[rev-vdW-DF2] Nb2S4Se2W (P3m1, #156), +1.5% biaxial strain parallel to (0001): average DOS within approximately ±0.2 eV of the Fermi level = 0.695 states/eV per atom, E_strain = 6.044 meV per atom, mean in-plane stress σ∥ (positive = tensile) = 3.180 GPa
[HSE06] GaN2Ti3 (P63/mmc, #194), 2.5 GPa: calculated band gap = 0.00 eV